[hybrid DFT (HSE06)] an O vacancy with 2 N in place of 2 O beside it near the interface of amorphous Al2O3 on amorphous InGaZnO4, 1.5 Å into the amorphous InGaZnO4 from interface 1 (remark: one site in one model; one charge is only metastable; the glass itself may hold the carrier; this method missed its lab check): Fermi level above the amorphous InGaZnO4 VBM at which charge states +2 and +1 have equal formation energy = 3.02 eV
[DFT (r2SCAN)] V_O defect in the interface region of a-SiO2 on a-InGaZnO4, 0.7 Å into the amorphous InGaZnO4 from interface 2 (remark: one site in one model; a metastable level in HSE06; the glass itself may hold the carrier; the same calculation in HSE06 missed its lab check): Fermi level above the amorphous InGaZnO4 VBM at which charge states +1 and 0 have equal formation energy = 0.78 eV